Within DFT (PBEsol), Y₄Ru₃Ni (I4/mmm) is found to have a N(E) within ~0.2 eV of EF of 0.573 states/eV per atom, a G_VRH of 48.41 GPa, a Young's modulus E in the Hill approximation of 127.7 GPa, a stiffness matrix element C11 of 181.5 GPa, a stiffness matrix element C12 of 96.98 GPa and a stiffness matrix element C13 of 75.17 GPa.
a (010)-oriented SrRhZn surface (Pnma) (t_film = 9.0 Å) was studied in HSEsol+SOC, where its N(E) within ~0.2 eV of EF equals 0.312 states/eV per atom.